First-principles data

Q: What does DFT-r2SCAN give for InAlS2 (I4/mcm)?
A: The computed smallest direct gap is 0.41 eV.

Task: estimate the DFT-HSE06 result for PoOS (P4/nmm, tetragonal).
Answer: computed smallest direct gap 1.71 eV

As measured, Mg2C3 (Pnnm) has a density of 2.21 g/cm³ (X-ray density).
Q: What does HSEsol give for Mg2C3 (Pnnm)?
A: The computed smallest direct gap is 3.51 eV, the density is 2.28 g/cm³ and the energy relative to the most stable decomposition products is 171 meV/atom.

Q: What does r2SCAN+rVV10 give for PNH₃Cl₃ (P2₁/m, monoclinic)?
A: The computed smallest direct gap is 3.85 eV.

Task: estimate the DFT-HSE06 result for KCu2VSe4 (Ama2).
Answer: computed smallest direct gap 1.75 eV

Q: What does r2SCAN+U give for La₂ZnNiO₅ (Ima2, orthorhombic)?
A: The computed smallest direct gap is 1.12 eV.

Task: estimate the DFT-HSE06 result for ThZrO₄ (C2/c, monoclinic).
Answer: computed smallest direct gap 6.21 eV, density 7.93 g/cm³ and energy relative to the most stable decomposition products 43 meV/atom

Task: estimate the DFT-HSE06 result for guyanaite (CrO(OH)) (Pmn2₁, orthorhombic).
Answer: computed smallest direct gap 4.57 eV